Computed values

ordered MgS0.5Te0.5 [Pmc2_1] by r2SCAN-L → formation energy per atom -1.3 eV per atom
TiCaN2O8 [P-3] by AK13 → mean high-frequency relative permittivity 4.250, mean long-wavelength refractive index 2.062, birefringence n∥ − n⊥ relative to the optic axis -0.092